formula & symmetry & functional & shear modulus (Hill average) [GPa] & Young's modulus (Hill average) [GPa] & Poisson's ratio (Hill average) & longitudinal speed of sound in a polycrystal [km/s] & transverse speed of sound in a polycrystal [km/s] & elastic Debye temperature [K] \\
\hline
ordered Hg$_{0.5}$Cd$_{0.5}$S$_{0.75}$Te$_{0.25}$ & Cm, #8 & Stillinger-Weber (force field) & 26.24 & 68.49 & 0.305 & 3.780 & 2.002 & 222.2 \\